DFT results

triclinic RbGaF3 [P-1]
functional: DFT-HSE06
calculated E_g: 6.27 eV